DFT results

Hf4In [Immm]; SCAN+rVV10; volume 21 Å³ per atom